At the RPA@r2SCAN level, simple hexagonal silicon (space group P6/mmm) (starting from the Cmcm structure) shows an energy relative to the P6/mmm structure of 0.00 meV/atom.
At the OFR2 level, SrPt2Zn3 (space group C2/m) (remark: doubtful: it includes the strain energy of another functional's geometry) shows an energy relative to the P6/mmm structure of 28.57 meV/atom.
According to BEEF-vdW, CaCu3Si2 (space group P6_3/mmc) (remark: doubtful: it includes the strain energy of another functional's geometry) has an energy relative to the P6/mmm structure of -29.91 meV/atom.